Calculated properties

the gas-phase reaction [ZnH(OiPr)]2 → 2 ZnH(OiPr) was studied in a collision-limit estimate on ωB97M(2)//PBE0-D3(BJ) (remark: not checked against measurements), where its upper limit of log10 k∞ (k∞ in s⁻¹) at 200 °C equals -0.1, its upper limit of log10 k∞ (k∞ in s⁻¹) at 300 °C equals 3.1 and its upper limit of log10 k∞ (k∞ in s⁻¹) at 400 °C equals 5.4.
Within r2SCAN on HSE06 geometries, interstitial Mo in monoclinic HfO2 (space group P21/c) (charge +3, spin 1/2, about C1 symmetry) is found to have a N↑ − N↓ summed over all Hf atoms of 0.06 electrons, a N↑ − N↓ summed over all Mo atoms of 0.68 electrons and a N↑ − N↓ summed over all O atoms of 0.26 electrons.
Within transition-state theory on r2SCAN+rVV10, the reaction Ru(tmm)(CO)3 → C7H5O3Ru* + H* (by C-H scission; Ru(tmm)(CO)3 = tricarbonyl(trimethylenemethane)ruthenium) at a full inhibitor layer of pentanenitrile (bound by BuCN → C5H8N* + ½ H2; 2.5 per nm²), less one molecule per cell, on Ru(0001) (clean surface) (at a gas pressure of 10 Pa, in a 1.57 nm² simulation cell) (remark: not checked against measurements; assumes that the H is carried off; with estimated vibrations) is found to have a log10 of the net rate per site in s⁻¹ at 150 °C, for this reaction in the absence of competing ones of 4.2, a log10 of the net rate per site in s⁻¹ at 250 °C, for this reaction in the absence of competing ones of 4.2 and a log10 of the net rate per site in s⁻¹ at 350 °C, for this reaction in the absence of competing ones of 4.1.
The reaction Br(g) → Br(surface) on bare Al(111) following bromine adsorption, 4.8 × 10¹⁴ cm⁻² Br added (lateral cell area of 0.83 nm²) was studied in rev-vdW-DF2//r2SCAN+rVV10 (remark: r2SCAN+rVV10 missed its lab check; a rebuilt layer, which a real surface needn't reach), where its average reaction energy from zero to this coverage equals -3.03 eV.
a 4-atom Al cluster on Cu(111) (unreacted with the surface) was studied in RPBE (remark: the same calculation in r2SCAN+rVV10 missed its lab check; a larger cell may hold a lower, longer shape), where its energy of the heaped or upright form less the flat-lying form equals 0.50 eV.
An O atom (bonded to 1 In, 1 Ga and 1 Zn; 3.51 Å from the defect) at an O vacancy (charge 0; the missing O was bonded to 1 In, 2 Ga and 1 Zn; nearest metals In at 1.7 Å, Ga at 2.0 Å, Zn at 2.1 Å, Ga at 2.2 Å and In at 3.7 Å) in amorphous phase of In-Ga-Zn-O with 3:1:2 cation stoichiometry was studied in r2SCAN (remark: such values missed their lab check; a learned potential made the glass; it may ionize in a larger cell), where its nuclear quadrupole coupling constant C_Q of ¹⁷O equals 4.83 MHz and its EFG asymmetry parameter η equals 0.77.
solid Nd(C12H22NO2)3 (C12H22NO2 has SMILES CCC(C=C([O-])C(C)(C)C)=NCCOC) (molecular crystal, space group P-1, 2 formula units per primitive cell) was studied in rev-vdW-DF2, where its density equals 1.315 g cm⁻³.
Within r2SCAN, a Ga atom (bonded to 4 O; 3.78 Å from the defect) at interstitial H (charge +1; as a hydroxyl; nearest metals Zn at 2.3 Å, In at 2.6 Å, In at 2.7 Å, In at 2.7 Å and Zn at 3.0 Å) in amorphous In-Ga-Zn oxide (In:Ga:Zn = 5:1:3) (remark: such values missed their lab check; a learned potential made the glass) is found to have a ⁷¹Ga quadrupole coupling C_Q (eQV_zz/h) of 12.6 MHz and an EFG asymmetry parameter η of 0.79.
The reaction [C11H19O2]* + MoCl5 → Cl* + [C11H19O2]MoCl4* at a full inhibitor layer of 2,2,6,6-tetramethyl-3,5-heptanedione (enol) (bound by Hthd + OH* → C11H19O2* + H2O; 1.4 per nm²), less one molecule per cell, on amorphous SiO2 with 4.1 OH per nm² (1.45 nm² cell, gas at 10 Pa) was studied in transition-state theory on rev-vdW-DF2//r2SCAN+rVV10 (remark: not checked against measurements; from a constrained structure, not a true saddle; one patch of a glass that a learned potential made; the slab has a lower form; with estimated vibrations), where its log10 of the first-order rate constant for reaction of the adsorbed species, in s⁻¹, at 400 °C equals -17.4.
cleavage of chlorine from surface-bound SiCl3, with SiCl2 and Cl both staying adsorbed, on NiSi2(111) terminated by silicon was studied in harmonic transition-state theory on RPBE//rev-vdW-DF2, where its log10(k_f/s⁻¹) at 200 °C equals 1.4, its log10(k_f/s⁻¹) at 300 °C equals 3.3, its log10(k_f/s⁻¹) at 400 °C equals 4.7 and its log10 of the reverse rate constant in s⁻¹ at 300 °C, per site at unit coverages equals 3.1.
the reaction SiH2Cl2* → SiH2Cl* + Cl* on Si-terminated C49-TiSi2(021) (axes a < c < b) was studied in r2SCAN+rVV10//rev-vdW-DF2 (remark: the same calculation in rev-vdW-DF2 missed its lab check; DFT didn't follow the whole path), where its activation barrier relative to the adsorbed reactant equals 0.41 eV and its apparent activation energy relative to the gas-phase reactant equals 0.08 eV.
InCl3 adsorbed on bare cubic TaN(100), distorted (coverage 0.65 per nm², reacted: split into InCl2 (on Ta) and Cl (on Ta), 1 In-Cl bond opened) was studied in rev-vdW-DF2 (remark: the same calculation in r2SCAN+rVV10 missed its lab check; the thin slab distorts; counts from the monomer, though the vapour can be largely dimers; the surface is metastable, as it has a lower form; other products may be lower), where its reactive adsorption energy relative to the gas-phase molecule (negative = exothermic) equals -5.09 eV.
Within rev-vdW-DF2, the reaction HCOOH* + F* → HCOO* + HF* on Mo(110) precovered with 10.7 F per nm² (1.12 nm² cell) (remark: the layer has a lower arrangement that the search missed; the layer rearranges into a higher form than its reference, and a lower one may exist) is found to have a breaking O-H bond distance at the TS of 1.17 Å, a length of the forming H-F bond in the transition state of 1.21 Å, an absolute value of the transition-state imaginary frequency, frozen slab of 308 cm-1, a transition-state net Bader charge of the adsorbate of -1.20 e and a ZPE difference between transition state and initial state of -0.09 eV.
Within r2SCAN, cubic silicon (Si) (space group Fd-3m) (tensile axis [100], superimposed isotropic tension held at 2 GPa, remaining stresses relaxed, with the hydrostatically expanded crystal as the stress and strain reference) is found to have a spacing of the Si-Si neighbours stretched most by the load at 27.5% strain in tension of 2.560 Å, a spacing of the Si-Si neighbours stretched most by the load at 30% strain in tension of 2.576 Å and a spacing of the Si-Si neighbours stretched most by the load at 32.5% strain in tension of 2.584 Å.
Within r2SCAN, an O atom (bonded to 1 In and 2 Ga; 3.10 Å from the defect) at an O vacancy holding one H (charge +1; as H on metal; the missing O was bonded to 3 In and 1 Zn; nearest metals Zn at 2.0 Å, In at 2.0 Å, In at 2.7 Å, In at 3.1 Å and Ga at 3.3 Å) in amorphous InGaZnO4 cooled from the melt at 3 K/ps (remark: not checked against measurements; a learned potential made the glass; without the cell's charged background, about 0.2 eV higher per unit of positive charge; with the core hole its sign may differ) is found to have an O 1s binding energy shift in the initial-state approximation, relative to the O mean in the pristine film of 0.22 eV and an initial-state contribution to the O 1s binding energy shift, referenced to the same atom with no defect present of 0.02 eV.
the reaction HCO* → CO* + H* on Ni(111) was studied in rev-vdW-DF2 (remark: not checked against measurements), where its reaction energy relative to isolated adsorbed species, without coadsorbate interactions equals -1.26 eV.
Within r2SCAN + harmonic transition-state theory, diffusion of interstitial H in cubic rhodium aluminide (RhAl) (space group Pm-3m) (excl. tunneling effects) (remark: not checked against measurements) is found to have a diffusion coefficient ratio D(²H)/D(¹H) at 100 °C of 0.83, a diffusion coefficient ratio D(²H)/D(¹H) at 400 °C of 0.74 and a diffusion coefficient ratio D(²H)/D(¹H) at 800 °C of 0.72.
Within PBE0-D3(BJ), gaseous cyclo[C(CHCH3)CHCHCHCH] is found to have a molecular dipole moment of 1.51 D, a HOMO energy level of -6.20 eV, a calculated HOMO-LUMO gap (E_LUMO − E_HOMO) of 4.50 eV, a vibrational energy at 0 K of 332.2 kJ mol⁻¹ and a standard molar entropy at 298 K of 331 J/(mol K).
gaseous [AlH2(OtBu)]2 was studied in PBE0-D3(BJ), where its central-atom-to-ligand Al-H distance equals 1.589 Å, its central-atom-to-ligand Al-O distance equals 1.843 Å, its intrinsic atomic orbital charge on the central Al equals 0.87 e, its Bader charge of the central Al atom equals 2.37 e and its through-space distance between the two central atoms equals 2.803 Å.
Within rev-vdW-DF2 on r2SCAN+rVV10 geometries, one N2 molecule in organosilicate glass (SiCOH) with CH3/Si = 1 (Si22C22O33H66 model) (bottleneck geometry for a single cell: centre to nearest atom of the empty glass 1.95 Å, shortest guest–glass separation N···H 2.54 Å) (remark: not checked against measurements; the glass is a bond-switching model; the top is approximate, as no saddle converged) is found to have an energy barrier for permeation from the gas phase to the highest saddle point on the most favourable path through the glass of 0.15 eV and an activation energy for diffusion, from the most stable site to the top of the easiest path through the glass of 0.33 eV.
the gas-phase reaction CHCCHCCF2 → CHCCCCF2 + H was studied in a collision-limit estimate on ωB97M(2)//PBE0-D3(BJ) with Lindemann falloff (remark: not checked against measurements), where its upper bound on the rate constant as log10(k/s⁻¹), 300 °C, 100 Pa N2 equals -14.6.
a substrate-free ultrathin film of anatase-type TiO2 (parent space group I41/amd, (112) orientation, 3 cation layers) (adsorbate-free) was studied in r2SCAN+rVV10 (remark: the same calculation in HSE06 missed its lab check; the k-mesh can miss a band edge), where its ionisation energy from the bulk band edge (mean of both faces) equals 8.19 eV.
Within r2SCAN-D4//ωB97X-D3(BJ), the OH⁺ + ZrO + 2e⁻ fragmentation channel of gas-phase ZrO(OH) under electron impact (remark: not checked against measurements; a ground state's spin is unsure) is found to have an E_th (thermochemical, 0 K) of 18.16 eV.
Aluminum-on-lutetium-site plus lutetium monovacancy pair in cubic Al3Lu (space group Pm-3m) was studied in RPBE + transition-state theory with r2SCAN vibrations (remark: the same calculation in r2SCAN missed its lab check on diffusion in compounds; a lower path may exist), where its log10 D_d (D_d in cm²/s, diffusivity of the defect itself, T = 300 °C) equals -25.5.